Q: What does r²SCAN give for ZrTi₂Ni₂ in No. 127?
A: The ρλ figure of merit along the worst transport axis is 25.2 ×10⁻¹⁶ Ω m².

Q: What does r²SCAN give for YPt4Zn2Al in R-3m?
A: The ρλ figure of merit along the worst transport axis is 17.3 ×10⁻¹⁶ Ω m².

Q: What does r²SCAN give for FePdP₆ in No. 12?
A: The ρλ figure of merit along the worst transport axis is 331 ×10⁻¹⁶ Ω m².

Task: estimate the r²SCAN result for La₅RhAg₄ in No. 123.
Answer: ρλ figure of merit along the worst transport axis 18.5 ×10⁻¹⁶ Ω m²

Task: estimate the r²SCAN result for MgPd₂ in No. 139.
Answer: ρλ figure of merit along the worst transport axis 10.4 ×10⁻¹⁶ Ω m²

Q: What does r2SCAN+rVV10 give for Ac2RhCl in R-3m?
A: The ρλ figure of merit along the worst transport axis is 565 ×10⁻¹⁶ Ω m².

Q: What does r²SCAN give for HfCo₂Cu in No. 123?
A: The ρλ figure of merit along the worst transport axis is 25.5 ×10⁻¹⁶ Ω m² and the degree of transport spin polarisation is -30 %.

Task: estimate the r²SCAN result for Pd7P3 in R-3.
Answer: ρλ figure of merit along the worst transport axis 23.8 ×10⁻¹⁶ Ω m²

Q: What does r²SCAN give for Ca₄IrAg in No. 15?
A: The ρλ figure of merit along the worst transport axis is 32.7 ×10⁻¹⁶ Ω m².

Q: What does r²SCAN give for Y₃IrPd₂ in No. 65?
A: The ρλ figure of merit along the worst transport axis is 13.1 ×10⁻¹⁶ Ω m².

Q: What does r²SCAN give for Cu₄Ag in No. 129?
A: The ρλ figure of merit along the worst transport axis is 8.95 ×10⁻¹⁶ Ω m².

Q: What does r²SCAN give for HfZr₂CoRh₂Al₃ in No. 38?
A: The ρλ figure of merit along the worst transport axis is 35.5 ×10⁻¹⁶ Ω m².